{"formula": "RuCoNiAl", "case": "(100) film, about 7 Å thick, with Pt for the outermost Al", "xc": "DFT (r2SCAN)", "remark": "doubtful", "electron work function [eV]": 4.92}
{"formula": "tetragonal Pt3YP", "sg": "#107", "case": "(100) slab, 4.0 Å film", "xc": "MS1", "electron work function [eV]": 3.94}
{"formula": "tetragonal Fe2VNb", "sg": "#123", "case": "(110) slab, 7.9 Å film", "xc": "DFT (PBEsol)", "remark": "doubtful", "electron work function [eV]": 4.61}
{"formula": "hexagonal Au5Y3", "sg": "#189", "case": "(10-10) slab, 6.3 Å film", "xc": "DFT (r2SCAN)", "electron work function [eV]": 3.55}
{"formula": "tetragonal Fe2BaSi2", "sg": "#139", "case": "(100) slab, 8.1 Å film", "xc": "DFT (PBEsol)", "electron work function [eV]": 3.34}
{"formula": "monoclinic CdMgTe2", "sg": "#12", "case": "(010) slab, 10.5 Å film", "xc": "MS-B86bl", "electron work function [eV]": 4.66}
{"formula": "Ti4Al5", "sg": "I4/mmm", "case": "(110) surface, 6.1 Å film", "xc": "DFT (PBEsol)", "electron work function [eV]": 4.43}
{"formula": "Zr3RuFe2", "sg": "P4/mmm", "case": "(101) surface, 12.0 Å film", "xc": "DFT (r2SCAN)", "remark": "doubtful", "electron work function [eV]": 3.54}
{"formula": "hexagonal PtZrSi", "sg": "#186", "case": "(10-10) slab, 10.9 Å film", "xc": "HSE12s", "remark": "doubtful: the cells may differ in a second way, such as a distortion that only some of them made, so their differences needn't come from the stated change", "electron work function [eV]": 4.68}
{"formula": "orthorhombic Pd3Te2", "sg": "#72", "case": "(010) slab, 21.9 Å film", "xc": "DFT (r2SCAN)", "electron work function [eV]": 4.70}
{"formula": "LaScAgGa", "case": "(110) film, about 13 Å thick, with Sn for the outermost Ga", "xc": "DFT (PBEsol)", "electron work function [eV]": 3.27}
{"formula": "NiCoGe", "case": "(10-10)-oriented film, about 11 Å thick (on the ordered crystal's own axes), with Ru for the outermost Co", "xc": "hybrid DFT (HSE06)", "remark": "doubtful", "electron work function [eV]": 4.64}
{"formula": "orthorhombic PtCaGe", "sg": "#44", "case": "(100) slab, 8.6 Å film", "xc": "SCAN+rVV10", "electron work function [eV]": 3.73}
{"formula": "BaIrNiSi2", "sg": "I-4m2", "case": "(100) surface, 8.0 Å film", "xc": "OFR2", "electron work function [eV]": 3.14}
{"formula": "tetragonal GaCu2La2", "sg": "#127", "case": "(101) slab, 3.5 Å film", "xc": "optB86b-vdW", "electron work function [eV]": 2.94}
{"formula": "rhombohedral RuAg", "sg": "#166", "case": "(11-20) slab, 6.8 Å film", "xc": "DFT (LDA)", "electron work function [eV]": 4.55}